DFT (PBEsol) predicts that a neutral missing O atom (Va_O) (next to 1 Ta and 2 V) in TaVO4 (space group P2/c) (cell size N_atoms = 24) has a density of states within about 0.4 eV of the Fermi level of 0.471 states/eV per atom, a spin polarisation near the Fermi level of 86.54 %, a net spin moment of the cell of 8 μB and a largest spin moment on one atom of 1.563 μB.

r2SCAN+D3(BJ) predicts that substitutional Zr on the Ca site (ZrCa) in InZnCaBa (space group F-43m) (substitution level 1/8) (remark: doubtful) has a density of states within about 0.4 eV of the Fermi level of 0.650 states/eV per atom.

r2SCAN+SOC predicts that substitutional Sn on the In site (SnIn) in In2Cu3Pd3 (space group Pmmm) (substitution level 1/8) has a density of states within about 0.4 eV of the Fermi level of 0.327 states/eV per atom.

DFT (r2SCAN) gives a neutral Hf-on-Zr antisite (site 2 of 3) in HfZrCN (space group P3m1) (36-atom cell) a density of states within about 0.4 eV of the Fermi level of 0.215 states/eV per atom.

MS2 gives Ga2Al4Zn2Fe (space group Amm2) a density of states within about 0.4 eV of the Fermi level of 0.403 states/eV per atom.

DFT (LDA) gives substitutional Na on the Ta site (NaTa) in 1T-TaS2 (space group P-3m1) (25% Na-doped) a density of states within about 0.4 eV of the Fermi level of 0.309 states/eV per atom.

DFT (r2SCAN) gives GaCo2Cr (space group P4/mmm) a density of states within about 0.4 eV of the Fermi level of 0.787 states/eV per atom.

r2SCAN+rVV10 gives TiS (space group P6_3/mmc) a density of states within about 0.4 eV of the Fermi level of 0.587 states/eV per atom.

MGGAC gives W5Nb2C2N5 (space group P-6m2) a density of states within about 0.4 eV of the Fermi level of 0.344 states/eV per atom.

BEEF-vdW predicts that Co3Rh3W2 (space group P-6m2) has a density of states within about 0.4 eV of the Fermi level of 0.726 states/eV per atom, a spin polarisation near the Fermi level of -8.19 % and a largest spin moment on one atom of 0.642 μB.

hybrid DFT (HSE06) predicts that MoNb3 (space group Fm-3m) has a density of states within about 0.4 eV of the Fermi level of 0.930 states/eV per atom.

DFT (PBEsol) predicts that Ru3Nb2Ca (space group P4/mmm) has a density of states within about 0.4 eV of the Fermi level of 0.629 states/eV per atom, a shear modulus (Hill average) of 74.24 GPa, a Young's modulus (Hill average) of 191.3 GPa, an elastic constant C11 of 306.5 GPa, an elastic constant C12 of 100.8 GPa and an elastic constant C13 of 89.08 GPa.

DFT (PBEsol) predicts that Mo substituting for W in HfWSi (space group Pnma) (25% Mo) has a density of states within about 0.4 eV of the Fermi level of 0.415 states/eV per atom.

DFT (LDA) predicts that substitutional Ga on the Sn site (GaSn) (next to 4 Si) in ordered Si0.5Sn0.5 (space group Cm) (6.25% Ga-doped) has a density of states within about 0.4 eV of the Fermi level of 0.121 states/eV per atom.

DFT (PBEsol) gives Sn5Ca3 (space group Cmcm) a density of states within about 0.4 eV of the Fermi level of 0.399 states/eV per atom, a shear modulus (Hill average) of 20.37 GPa, a Young's modulus (Hill average) of 52.37 GPa, a highest zone-centre vibration of the computed cell of 192.8 cm⁻¹, a Poisson's ratio (Hill average) of 0.285 and a longitudinal speed of sound in a polycrystal of 3.525 km/s.

DFT (PBEsol) predicts that substitutional Cl on the Te site (ClTe) in La3Te4 (space group I-43d) (substitution level 1/16) has a density of states within about 0.4 eV of the Fermi level of 0.725 states/eV per atom.

DFT (PBEsol) gives a neutral Ir-on-Y antisite (5-fold site) in Y5Ir3 (space group Cc) (32-atom cell) a density of states within about 0.4 eV of the Fermi level of 0.622 states/eV per atom.

DFT (PBEsol) predicts that Zr2B (space group R3m) has a density of states within about 0.4 eV of the Fermi level of 0.822 states/eV per atom.

DFT (r2SCAN) predicts that YbNi2Si2 (space group I4/mmm) (remark: doubtful: the average over energy may be far from the value at the Fermi level itself, and can even change the other way) has a density of states within about 0.4 eV of the Fermi level of 2.418 states/eV per atom.

optB86b-vdW predicts that substitutional Pb on the Ge site (PbGe) in D019 Fe3Ge (16.7% Pb-doped) has a density of states within about 0.4 eV of the Fermi level of 0.844 states/eV per atom, a spin polarisation near the Fermi level of -26.68 %, a net spin moment of the cell of 37.55 μB and a largest spin moment on one atom of 2.116 μB.

DFT (r2SCAN) gives a neutral Ni-on-Ti antisite (NiTi) in GaNi2Ti (space group P4/mmm) (cell size N_atoms = 32) a density of states within about 0.4 eV of the Fermi level of 0.683 states/eV per atom.

optB88-vdW gives Sb substituting for As in Al2PAs (space group R-3m) (12.5% Sb) a density of states within about 0.4 eV of the Fermi level of 0.326 states/eV per atom.

DFT (r2SCAN) predicts that substitutional Ni on the Pd site (NiPd) (site 2 of 3) in Cu3Au2Pd3 (space group Pmmm) (substitution level 1/12) has a density of states within about 0.4 eV of the Fermi level of 0.535 states/eV per atom.

r2SCAN+SOC gives substitutional Ge on the Ga site (GeGa) in Ga3Ta2Hf3 (space group P6_3/mcm) (substitution level 1/12) a density of states within about 0.4 eV of the Fermi level of 0.458 states/eV per atom.